TaN [P-62m], interstitial Ga (Ga_i) diffusion
functional: RPBE on r²SCAN geometries
remark: not checked against measurements; may not be converged with the cell's size
formation energy of the highest transition state for Ga migration, referenced to bulk Ga: 10.57 eV

amorphous phase of Al2O3, one triplet O2 molecule, at one cell's lowest site, centred 2.31 Å from the nearest atom of the undisturbed glass, closest contact O to Al 2.39 Å
functional: rev-vdW-DF2 on r²SCAN+rVV10 geometries
remark: not checked against measurements; a learned potential made the glass; the search can miss sites where the gas takes an electron or reacts
insertion energy (from the gas phase, negative when bound): 0.60 eV

monoclinic HfO2 [P21/c], Nb on Hf's site next to interstitial N, charge +1, spin 1/2, about C1 symmetry, nucleus: N with 1 O at 1.33 Å, 1 Nb at 2.09 Å and 2 Hf at 2.21 to 2.46 Å, part of the defect and with the most spin
functional: PBEsol on HSE06 geometries
remark: this charge is never the stable one
isotropic hyperfine parameter A_iso of ¹⁴N: 9.85 MHz
dipolar hyperfine coupling T of ¹⁴N (A∥ = A_iso + 2T): 25.1 MHz
Voronoi spin population of the atom: 0.481 electrons

In–O bond cleavage in In(OH)2(H2O)-OIn(OH)2(H2O) (In2O3 cluster model) by HF2⁻ and NH4⁺ in aqueous solution, 3 further explicit waters, etchant at 1 mol/L, its parts already together, a path on which the metal first binds the new group
functional: ωB97M-V/SMD//B3LYP-D4
remark: this method missed its lab check; includes the metal's uptake of water; the metal may hold too few waters; forms with a further bridge, which can be much lower, were left out
G_rel of the reactant complex (RC) at 25 °C, with the infinitely separated reactants set to zero: -74.8 kJ mol⁻¹
Gibbs free energy of the first intermediate (bond intact, new non-water ligand on the metal) relative to the separated reactants at 25 °C: -90.6 kJ mol⁻¹
ΔG‡(TS2) with respect to the separated reactants for In–F bond formation at 25 °C: -61.9 kJ mol⁻¹
relative free energy of the bond-intact second intermediate bearing a new non-aqua ligand on the metal (25 °C, sum of isolated reactants set to zero): -93.2 kJ mol⁻¹
Gibbs energy ΔG of the In–O bond-breaking transition state TS3 at 25 °C referenced to infinitely separated reactants: -55.5 kJ mol⁻¹

TiN/Al0.67Sc0.33N/TiN stack in short circuit ((0001)-oriented wurtzite film, Ti-terminated (111) electrodes), 8 cation planes thick, ordered alloy with zigzag chains of the rarer cation, rock-salt TiN strained to fit the film, abrupt single-domain model, with Nb in place of the metal of the electrode's first plane at its top interface, polarized toward the top interface
functional: LDA on r²SCAN+rVV10 geometries
remark: the same calculation in HSE06 missed its lab check; the electrode is strained by up to 5.6%
electron Schottky barrier height with polarization pointing away from the interface: 0.49 eV
electron injection barrier at the electrode to which the polarization points: 1.34 eV
E_F − E_V at the interface that the polarisation points away from: 2.35 eV
φ_Bp at the interface where P points from the film into the electrode: 1.50 eV

gas-phase elimination of Hacac (enol acetylacetone) from Rh(acac)(cod) + H2O2, forming Rh(OOH)(cod), Hacac: acetylacetone (enol), acac: acetylacetonate, cod: 1,5-cyclooctadiene
functional: collision-limit rate theory on ωB97M-V//ωB97X-D3(BJ)
remark: this method missed its lab check on rates; no saddle was found, and the real rate may be far lower; a second search found a slower path, over a saddle
upper bound on log10(reaction probability per collision) at 100 °C (high-pressure limit): -12.5
upper bound on log10(reaction probability per collision) at 200 °C (high-pressure limit): -9.6
upper bound on log10(reaction probability per collision) at 300 °C (high-pressure limit): -7.6
upper bound on log10(reaction probability per collision) at 400 °C (high-pressure limit): -6.3

amorphous Ga-Zn oxide (Ga:Zn = 1:2), Zn atom (with a share of the trapped electrons; neighbours O at 1.86 and 2.18 Å; nearest metal Ga at 2.42 Å; 2.61 Å from the defect) at interstitial H (charge -1; as a hydroxyl; nearest metals Ga at 2.5 Å, Zn at 2.6 Å, Zn at 2.7 Å, Zn at 2.8 Å and Ga at 2.8 Å)
functional: r²SCAN ΔSCF
remark: not checked against measurements; a learned potential made the glass; metals trap two of the electrons, and in HSE06 such forms are almost never as stable as charge +1; without the cell's charged background, about 0.2 eV higher per unit of positive charge
Zn 2p core-level binding energy shift relative to the Zn average in the defect-free film: 0.54 eV

atomic I adsorbed on Ru/Si-terminated CsCl-type RuSi(110) precovered with 14.4 Si per nm², 0.97 nm² cell
functional: optB88-vdW//rev-vdW-DF2
remark: the same calculation in rev-vdW-DF2 missed its lab check on clean surfaces; the surface itself rearranges
adsorbate binding energy (negative = attractive): -2.47 eV
coverage-induced change in adsorption energy from the clean surface (positive if weaker): 0.20 eV

Ir(111) with 0.25 ML of O in fcc hollows, (2×2), band of the bend of CH bonded to two C, Ir and Pt (mixed with the rock of CH2 bonded to C and Ir; the 4th highest in wavenumber of 4 such; 2 modes per cell) at the reacting site after the step Pt(MeCp)Me3 → C9H15Pt* + H* (Pt(MeCp)Me3 dissociates at a C-H bond of the ring's methyl), 1.0 nm² cell
functional: rev-vdW-DF2
remark: not checked against measurements; the product may have lower forms
per-cell infrared absorption intensity for light polarized normal to the surface: 74 km/mol

gaseous CNMe, name: methyl isocyanide
functional: binary-encounter-Bethe (BEB) theory on G0W0 levels//ωB97X-D3(BJ)
remark: not checked against measurements
⟨σ_ion v⟩ for Maxwellian electrons at kT_e = 2 eV: 7.2e-17 m³/s
⟨σ_ion v⟩ for Maxwellian electrons at kT_e = 3 eV: 7.8e-16 m³/s
⟨σ_ion v⟩ for Maxwellian electrons at kT_e = 5 eV: 6.3e-15 m³/s
⟨σ_ion v⟩ for Maxwellian electrons at kT_e = 10 eV: 3.8e-14 m³/s

gas-phase Pd(NH2)(CH3COCHCOCH3) → Pd(NH2) + CH3COCHCOCH3, acac: acetylacetonato
functional: ωB97M-V//ωB97X-D3(BJ)
remark: not checked against measurements
D_0: 2.76 eV

C:HfO2 (antipolar Pbca, C on 1.56% of anion sites, compensating V_O on 1.56% of O sites), stress-free, Hf32CO62 cell
functional: r²SCAN+rVV10
remark: not checked against measurements
smallest pseudocubic lattice constant: 4.996 angstrom
intermediate pseudo-cubic cell parameter: 5.070 angstrom
longest cell edge in the pseudocubic setting: 5.222 angstrom

bare (10-10)-oriented GaN surface, ordered monolayer of the thiol C6HF5S (R-SH → RS* + H*, R = pentafluorophenyl, H* on a surface anion), 3.04 molecules per nm², 1 per cell
functional: optB88-vdW on rev-vdW-DF2 geometries
remark: not checked against measurements
grafting energy per molecule from the vapour onto the ungrafted surface (favourable when negative): -3.36 eV

Ru [P63/mmc], ordered alloy formed by replacing 1 out of every 16 Ru atoms with Te, neutral Ru15Te cell of symmetry P-6m2, in tension along [0001], other stresses relaxed
functional: PBEsol
remark: not checked against measurements; earlier instabilities weren't tested; the pure host has one before its peak
ideal tensile strength (ITS, first local maximum in true stress): 35.8 GPa
engineering tensile strain at peak stress: 12.5 %
solute-induced relative change in the host's ideal strength in tension: -24.9 %

second transition state of water-phase Si-N scission in the silicon nitride model Si(NHSiH3)(NH2)2-NHSiH3 by a H3PO4/H3O⁺ etchant, 3 further explicit waters, etchant at 1 mol/L, its parts already together, associative path; at this point: H transfer
functional: ωB97M-V/SMD//B3LYP-D4
Wiberg bond order between the central Si and the leaving N: 0.65
IAO atomic charge at the Si centre: 1.74 e
leaving N atom charge (IAO): -1.05 e

added Bi atom in a-Zr41Si11N48, relaxed from the largest voids, mean over sites
functional: RPBE on r²SCAN geometries
remark: the same calculation in r2SCAN missed its lab check; a learned potential made the glass; single hops understate the barrier to diffusion
lowest hopping barrier (single jump): 1.16 eV
E_sol at the saddle point of the easiest hop, referenced to bulk Bi: 2.92 eV

Nb2N [P-31m], O migration by the interstitial mechanism, in the slowest direction, along [001]
functional: r²SCAN + harmonic transition-state theory
remark: not checked against measurements
log₁₀ D (D in m²/s) at 100 °C: -42.4
log₁₀ D (D in m²/s) at 400 °C: -26.2
log₁₀ D (D in m²/s) at 800 °C: -18.6
diffusion E_a (local Arrhenius slope, 400 °C): 2.70 eV
log₁₀ of the diffusivity prefactor in m²/s at 400 °C: -5.9

reconstructed clean β-Si3N4(0001), one impact of a neutral 25 eV N atom, incident along the normal, on a line that passes 1.78 Å from N 0.8 Å below the top and 0.46 Å from Si 1.9 Å below the top, slab at 0 K, depths below the host's highest atom, negative above it
functional: r²SCAN molecular dynamics
remark: one trajectory, not a mean
E_k(slab) after 22.6 fs: 9.05 eV
E_k(slab) after 29 fs: 8.88 eV
E_k(slab) after 42.4 fs: 5.79 eV
E_k(slab) after 93.9 fs: 8.87 eV
E_k(slab) after 162.5 fs: 7.37 eV
E_k(slab) after 219.4 fs: 5.90 eV

bare CoSi2(111), ending in a Si-Co-Si trilayer, surface Si atom (bonded to 3 Co and 2 Si, and to Cl of the adsorbate; level with the adsorbate-free surface's top heavy atom; one of 2 alike) beside intact adsorbed MoCl5, coverage 0.91 per nm²
functional: PBEsol ΔSCF on r²SCAN+rVV10 geometries
remark: its lab check passed, but had no case like this; at best metastable, as a reacted form is lower
Si 2p3/2 binding energy (referenced to the Fermi level, calibrated to one measured line): 99.36 eV
ΔE_B(Si 2p3/2) relative to the substrate line: -0.21 eV

reaction H2* → 2 H* on Al-terminated Al3Ta(110) precovered with 21.5 H per nm², 1.4 nm² cell
functional: harmonic transition-state theory on r²SCAN+rVV10//rev-vdW-DF2
remark: the same calculation in rev-vdW-DF2 missed its lab check on clean surfaces' barriers; the layer rearranges into a higher form than its reference, and a lower one may exist; the barrier may be too high, as the path starts above the reactants' lowest state; the layer is metastable; the products may have a lower form, or attract
log10 of the site-normalized backward rate constant in s⁻¹ at unit coverages, 300 °C: 7.2

ZrCl4 on the bare Si(111) (2×2) adatom–rest-atom surface, coverage 0.65 per nm², reacted: split into ZrCl3 (on Si) and Cl (on Si), 1 Zr-Cl bond opened
functional: rev-vdW-DF2//r²SCAN+rVV10
remark: the same calculation in r2SCAN+rVV10 missed its lab check; other products may be lower
energy of reactive adsorption from the gas phase, negative for exothermic adsorption: -1.47 eV

monoclinic ZrO2 [P21/c], Al_Zr–Hf_Zr, charge 0, spin 1/2, about C1 symmetry, nucleus: Hf with 7 O at 2.04 to 2.27 Å, part of the defect, 5.68 Å from the atom with the most spin
functional: r²SCAN on HSE06 geometries
remark: a lower, rearranged state exists
Voronoi spin population of the atom: 0.000 electrons

(101) surface of α-cristobalite SiO2 with a single-silanol density of 4.9 nm⁻², surface O atom (bonded to Si, and to Si of the adsorbate; 0.1 Å above the adsorbate-free surface's top heavy atom) beside the adsorbed product of the step O-SiHCl2* + O3 → O-SiCl2(OOOH)* (earlier: SiHCl3 binds at O-H and loses Cl as HCl), coverage 0.61 per nm²
functional: r²SCAN+rVV10
remark: the product may have lower forms
interatomic distance between bonded O and Si atoms: 1.63 angstrom
interatomic distance of the O-Si bond (substrate to adsorbate): 1.61 angstrom

protolytic elimination of CH4 from Sn(CH3)3(NH2) + NH3 to form Sn(CH3)2(NH2)2 in the gas phase
functional: ωB97X-D3(BJ)
entropy of the singlet transition state relative to the separated reactants at 298 K and 1 bar: -153.5 J/(mol K)
ΔZPE‡ (singlet, relative to separated reactants): -5.1 kJ mol⁻¹